Calculated properties

With DFT-HSE06, we obtain for a two-dimensional crystal of WSTe an electron affinity of 3.6 eV.
With DFT (LDA), we obtain for the (001) surface of KCN (space group Pmmn) (21.1 Å film) an electron affinity of 2.3 eV.